Computed values

* Sn3Ge3S3Te2Se (space group Cm): LDA (remark: doubtful: it includes the strain energy of another functional's geometry) enthalpy of mixing ΔH_mix from the R3m end members SnGeSTe and SnGeSSe 2.181 meV per atom
* AgCuZnGeS4 (space group I-4): MN12-L calculated bandgap 0.70 eV